near-interface Si_Ga in an a-Al₂O₃/a-InGaZnO₄ stack, layer: amorphous InGaZnO₄, distance from interface 2: 0.3 Å, bonded atoms: 5 O / TASK (remark: one site in one model; shallow levels aren't counted) / equilibrium trap charge state with EF at Ev of a-InGaZnO₄ 3 e / thermodynamically stable charge state for EF at the a-InGaZnO₄ CBM 1 e